* titanium silicide TiSi, (100) slab, ≈7 Å thick, Ti → Hf substitution at the outermost Ti sites: r²SCAN calculated band gap 0.00 eV
* 2H-TaS<sub>2</sub>, atomically thin sheet, 2L: PW91 calculated band gap 0.00 eV
* NaYAsBr(11-20) surface (space group R3m), slab thickness = 4.1 Å: HSE06@PBE calculated band gap 2.22 eV
* manganese telluride MnTe<sub>2</sub> (space group Fd-3m), (001) surface plane, slab thickness = 10.9 Å: GGA-PBE calculated band gap 0.00 eV
* aluminum tantalum niobium oxide Al<sub>2</sub>TaNbO<sub>8</sub> (space group Cm): mBJ calculated band gap 4.45 eV
* indium aluminum oxide InAlO<sub>3</sub> (space group R32): RPBE calculated band gap 2.06 eV
* 4H-SiC (space group P6<sub>3</sub>mc): PBE0@PBE calculated band gap 3.79 eV; vs lab value: band gap 3.2 eV (4H, 298 K)
* CoCuAl2 (space group P4/mmm), (110) surface, 6.1 Å film: GGA-PBE calculated band gap 0.00 eV
* cubic ZnS: r²SCANh calculated band gap 3.48 eV; vs lab value: band gap 3.8 eV (zincblende, direct)
* zirconium oxide ZrO<sub>2</sub>, (001) slab, ≈8 Å thick, Zr → Sn substitution at the outermost Zr sites: GGA-PBE calculated band gap 1.53 eV
* Ba2HfZrS6 (space group P21/c): r²SCAN calculated band gap 1.45 eV
* L21 LaAg<sub>2</sub>In: SCAN calculated band gap 0.00 eV
* titanium niobium indium carbide TiNbInC (space group P-6m2): GGA-PBE calculated band gap 0.00 eV
* SC16 AlAs(001) surface, slab thickness = 10.4 Å: HSE06@PBE calculated band gap 1.90 eV; vs lab value: bulk AlAs (F-43m): band gap 2.16 eV (298 K)
* SrAg<sub>2</sub> intermetallic (space group Imma), (110) surface plane, slab thickness = 6.0 Å: GGA-PBEsol calculated band gap 0.00 eV
* indium gallium antimonide In<sub>2</sub>GaSb<sub>3</sub> (space group P3m1): GGA-PBEsol calculated band gap 0.00 eV
* NbSi3C4 (space group R3m): r²SCAN calculated band gap 0.00 eV
* Zn<sub>2</sub>SSe(11-20) surface (space group R3m), slab thickness = 7.9 Å: HSE calculated band gap 3.19 eV
* Zn4Sn2SiGeN8 (space group P1): PBE+D3(BJ) calculated band gap 1.31 eV
* YCoO3 (space group R-3c): GGA-PBEsol (remark: doubtful) calculated band gap 0.24 eV
* BiSbSeTe<sub>2</sub> (space group R3m), atomically thin sheet, 3L: HSE06@PBE calculated band gap 0.49 eV
* hafnium zirconium selenide Hf<sub>3</sub>ZrSe<sub>8</sub> (space group P2/m), atomically thin sheet, 2L: GGA-PBEsol calculated band gap 0.29 eV
* CoPt<sub>2</sub>CuAl<sub>8</sub> intermetallic (space group Cmmm): SCAN calculated band gap 0.00 eV
* In<sub>5</sub>P<sub>3</sub>AsSb (space group R3m): GGA-PBE calculated band gap 0.00 eV